First-principles data

Q: What does DFT (r2SCAN) give for AlBe2Ru2 in #127?
A: The formation energy from the elements is -0.61 eV/atom.